Computed values

| Crystal | Symmetry | System | Method | Remark | Result |
|---|---|---|---|---|---|
| dissociative electron ionization of gaseous Co(SiH3)(CO)2 to CO, rearranged Co(SiH3)(CO)⁺ and 2e⁻ | - | - | CCSD(T)//ωB97X-D3(BJ) | not checked against measurements; a ground state's spin is unsure | minimum energy thermochemically required for the reaction at 0 K 8.40 eV |
| Fe_6 on NH-terminated TiN(111), NH filling every site of the next N layer | - | most favorable adsorption geometry found, cluster unreacted with the surface | r²SCAN+rVV10 | this method missed its lab check; rests on an intact structure that is metastable against reacting with the surface; an idealized termination | Eb = [n E_adatom/slab − E_cluster/slab − (n − 1) E_slab]/n 0.19 eV; energy to remove one atom from the cluster as an isolated adatom 0.58 eV; E/atom above the bulk metal 1.82 eV; energy released per atom on forming the adsorbed cluster from free gas-phase atoms (positive if exothermic) 3.06 eV; splitting energy into 4-atom + 2-atom adsorbed clusters 0.35 eV; splitting energy into 3-atom + 3-atom adsorbed clusters 0.16 eV |
| the gas-phase protolysis Ni(EtCp)2 + HCOOH → Ni(EtCp)(HCOO) + EtCpH | - | EtCpH: 1-ethylcyclopentadiene | ωB97M-V//ωB97X-D3(BJ) | this method missed its lab check on activation energies | 298 K activation enthalpy for the triplet channel measured from the separated-reactant asymptote 62.0 kJ mol⁻¹ |
| OH-terminated amorphous Ta2O5 (4.7 OH/nm²) | - | reaction O-H* + O-Ti(OiPr)3* → (O)2Ti(OiPr)2* + iPrOH (later ligand exchange; following O-H* + Ti(OiPr)4 → O-Ti(OiPr)3* + iPrOH; the grafted Ti is bonded to two O and one OH of the surface), surface supercell of 1.27 nm² | r²SCAN+rVV10 | one patch of a glass that a learned potential made; the initial surface has a lower form | zero-point energy correction to the reaction energy to the separated products 0.01 eV |
| SiO2 on Si0.75Ge0.25(001) with the in-plane lattice parameter of the Si0.75Ge0.25 fixed to that of Si | - | Si dangling bond (backed by two Si and one Ge, a centre of the Pb family) near the interface, 0.9 Å into the Si0.75Ge0.25 from interface 1, total charge 0, reaction: Si-F + H2O → Si-OH + HF | HSE06 + transition-state theory with a kT/h prefactor | one path at one site in one model; the reactants have a lower arrangement; not checked against measurements | order of magnitude, log10(k/s⁻¹), of the forward rate with zero-point vibrational energy correction at 125 °C 3.3; order of magnitude, log10(k/s⁻¹), of the forward rate with zero-point vibrational energy correction at 400 °C 7.5 |
| germanium (100) surface in the 2×1 reconstruction with one hydrogen atom at each end of every dimer | - | etch step (*Ge)2(*GeH)Ge• + SF4(g) → (*Ge)2(*GeH)GeF + SF3(g) (the dangling bond taking F from SF4), in-plane cell area of 1.28 nm² | HSE06-D3(BJ)//r²SCAN+rVV10 with a ωB97M-V cluster correction | not checked against measurements | E_ads of the reactant (negative if bound) -0.19 eV |
| O vacancy at the 180° domain wall on (010) in polar orthorhombic (Pca2₁) HfO2 | - | with the tetragonal pattern kept and the polar layers in register, at +1% biaxial strain across the polar axis, charge 0, defect at (0.25, 0.75, 0.25) of the non-polar parent's cell, 3-fold O site, one defect per 53 Å² of wall, wall moving with oxygen staying in its cation tetrahedron | LDA on r²SCAN+rVV10 geometries | not checked against measurements; may be far too low, as this method favours a form midway through the step | Eb (wall step through the defect, easier direction) 0.141 eV; barrier to the wall stepping through the defect in the less favorable direction 0.141 eV; energy barrier for moving the defect-free domain wall over the same wall area 0.255 eV |
| ferroelectric LiNbO3 | R3c | Rh on Nb's site | DD-RSH-CAM | - | 300 K emission peak width (FWHM) for capture of a CBM electron by the -1 charge state 0.76 eV |